Simulation summary

Q: What does r2SCAN give for BiZn2O6P [#62]?
A: The highest phonon frequency is 1128 cm-1, the mean phonon frequency is 390 cm-1, the Debye temperature of the mean phonon frequency is 749 K, the widest phonon gap is 289 cm-1, the zero point energy is 72.6 meV/atom and the isochoric specific heat at 298 K is 0.394 J/(g K).

Q: What does r²SCAN+rVV10 give for GaBa2LiS4 [#11]?
A: The highest phonon frequency is 448 cm-1, the highest longitudinal phonon frequency at gamma is 447 cm-1, the mean phonon frequency is 190 cm-1, the Debye temperature of the mean phonon frequency is 365 K, the widest phonon gap is 19 cm-1 and the zero point energy is 35.4 meV/atom.

Q: What does r2SCAN give for Cu2LaO4 [#15]?
A: The highest phonon frequency is 624 cm-1, the highest longitudinal phonon frequency at gamma is 621 cm-1, the mean phonon frequency is 326 cm-1, the Debye temperature of the mean phonon frequency is 624 K, the widest phonon gap is 0 cm-1 and the zero point energy is 60.5 meV/atom.

Task: estimate the r2SCAN result for CaP2N4 [#9].
Answer: highest phonon frequency 1248 cm-1, highest longitudinal phonon frequency at gamma 1246 cm-1, mean phonon frequency 558 cm-1, Debye temperature of the mean phonon frequency 1071 K, widest phonon gap 0 cm-1 and zero point energy 103.8 meV/atom

Task: estimate the r²SCAN+rVV10 result for Au3CsSe2 [#164].
Answer: highest phonon frequency 247 cm-1, highest longitudinal phonon frequency at gamma 245 cm-1, mean phonon frequency 98 cm-1, Debye temperature of the mean phonon frequency 188 K, widest phonon gap 96 cm-1 and zero point energy 18.2 meV/atom

Task: estimate the r²SCAN+U result for MoSrF7 [#4].
Answer: highest phonon frequency 676 cm-1, highest longitudinal phonon frequency at gamma 676 cm-1, mean phonon frequency 288 cm-1, Debye temperature of the mean phonon frequency 552 K, widest phonon gap 25 cm-1 and zero point energy 53.5 meV/atom

Task: estimate the r²SCAN+rVV10 result for PbCN2 [Pnma].
Answer: highest phonon frequency 2164 cm-1, highest longitudinal phonon frequency at gamma 2164 cm-1, mean phonon frequency 489 cm-1, Debye temperature of the mean phonon frequency 937 K, widest phonon gap 658 cm-1 and zero point energy 90.9 meV/atom

Q: What does r²SCAN+rVV10 give for Rb2Te5 [#12]?
A: The highest phonon frequency is 170 cm-1, the mean phonon frequency is 79 cm-1, the Debye temperature of the mean phonon frequency is 151 K, the widest phonon gap is 17 cm-1, the zero point energy is 14.7 meV/atom and the isochoric specific heat at 298 K is 0.213 J/(g K).

Task: estimate the r²SCAN+U result for Dy2CoS2O14Te2 [#2].
Answer: highest phonon frequency 1222 cm-1, highest longitudinal phonon frequency at gamma 1221 cm-1, mean phonon frequency 425 cm-1, Debye temperature of the mean phonon frequency 816 K, widest phonon gap 208 cm-1 and zero point energy 79.1 meV/atom

Task: estimate the r²SCAN+rVV10 result for YScSe3 [R3].
Answer: highest phonon frequency 299 cm-1, highest longitudinal phonon frequency at gamma 296 cm-1, mean phonon frequency 151 cm-1, Debye temperature of the mean phonon frequency 290 K, widest phonon gap 0 cm-1 and zero point energy 28.1 meV/atom

Task: estimate the r²SCAN+rVV10 result for SnHfO3 [#148].
Answer: highest phonon frequency 693 cm-1, mean phonon frequency 312 cm-1, Debye temperature of the mean phonon frequency 599 K, widest phonon gap 35 cm-1, zero point energy 58.0 meV/atom and isochoric specific heat at 298 K 0.290 J/(g K)

Q: What does r2SCAN give for Ti2Lu2O7 [#12]?
A: The highest phonon frequency is 945 cm-1, the highest longitudinal phonon frequency at gamma is 945 cm-1, the mean phonon frequency is 362 cm-1, the Debye temperature of the mean phonon frequency is 694 K, the widest phonon gap is 24 cm-1 and the zero point energy is 67.3 meV/atom.

Task: estimate the r2SCAN result for olivine-type Mg2SiS4.
Answer: highest phonon frequency 594 cm-1, highest longitudinal phonon frequency at gamma 594 cm-1, mean phonon frequency 266 cm-1, Debye temperature of the mean phonon frequency 510 K, widest phonon gap 76 cm-1 and zero point energy 49.5 meV/atom

Q: What does r²SCAN+rVV10 give for CuAu-I ordered GaInAs2 [#115]?
A: The highest phonon frequency is 265 cm-1, the highest longitudinal phonon frequency at gamma is 265 cm-1, the mean phonon frequency is 163 cm-1, the Debye temperature of the mean phonon frequency is 313 K, the widest phonon gap is 0 cm-1 and the zero point energy is 30.3 meV/atom.
Measurements on Ga0.5In0.5As (alloy, F-43m) find a zone-centre LO phonon of 28.9 meV (film, 300 K, InAs-like mode, infrared reflection).

Task: estimate the r²SCAN+rVV10 result for orthorhombic CuGeO3.
Answer: highest phonon frequency 868 cm-1, mean phonon frequency 391 cm-1, Debye temperature of the mean phonon frequency 750 K, widest phonon gap 83 cm-1, zero point energy 72.7 meV/atom and isochoric specific heat at 298 K 0.494 J/(g K)

Task: estimate the r2SCAN result for Ba2NdNbO6 [C2/m].
Answer: highest phonon frequency 780 cm-1, mean phonon frequency 267 cm-1, Debye temperature of the mean phonon frequency 511 K, widest phonon gap 120 cm-1, zero point energy 49.6 meV/atom and isochoric specific heat at 298 K 0.346 J/(g K)

Q: What does r2SCAN give for Hf2K2O5 [#52]?
A: The highest phonon frequency is 787 cm-1, the highest longitudinal phonon frequency at gamma is 773 cm-1, the mean phonon frequency is 296 cm-1, the Debye temperature of the mean phonon frequency is 568 K, the widest phonon gap is 0 cm-1 and the zero point energy is 55.0 meV/atom.

Q: What does r2SCAN give for SrDy2S4 [Pnma]?
A: The highest phonon frequency is 352 cm-1, the highest longitudinal phonon frequency at gamma is 352 cm-1, the mean phonon frequency is 175 cm-1, the Debye temperature of the mean phonon frequency is 336 K, the widest phonon gap is 20 cm-1 and the zero point energy is 32.5 meV/atom.

Q: What does r²SCAN+U give for FeAg3F8 [#1] (remark: has imaginary modes; may be too low, without LO-TO splitting)?
A: The highest phonon frequency is 538 cm-1.

Q: What does r2SCAN give for CdSiN2 [#33]?
A: The highest phonon frequency is 1018 cm-1, the highest longitudinal phonon frequency at gamma is 1018 cm-1, the mean phonon frequency is 464 cm-1, the Debye temperature of the mean phonon frequency is 890 K, the widest phonon gap is 115 cm-1 and the zero point energy is 86.3 meV/atom.

Task: estimate the r²SCAN+U result for Ni2LuO4 [#227] (remark: has imaginary modes; may be too low, without LO-TO splitting).
Answer: highest phonon frequency 686 cm-1

Task: estimate the r2SCAN result for AgInSe2O8 [#12].
Answer: highest phonon frequency 960 cm-1, highest longitudinal phonon frequency at gamma 960 cm-1, mean phonon frequency 368 cm-1, Debye temperature of the mean phonon frequency 705 K, widest phonon gap 254 cm-1 and zero point energy 68.4 meV/atom

Q: What does r²SCAN+rVV10 give for β-ReCl4?
A: The highest phonon frequency is 393 cm-1, the mean phonon frequency is 195 cm-1, the Debye temperature of the mean phonon frequency is 375 K, the widest phonon gap is 44 cm-1, the zero point energy is 36.3 meV/atom and the isochoric specific heat at 298 K is 0.347 J/(g K).

Task: estimate the r2SCAN result for ThB4O8 [#15].
Answer: highest phonon frequency 1273 cm-1, highest longitudinal phonon frequency at gamma 1273 cm-1, mean phonon frequency 631 cm-1, Debye temperature of the mean phonon frequency 1211 K, widest phonon gap 0 cm-1 and zero point energy 117.4 meV/atom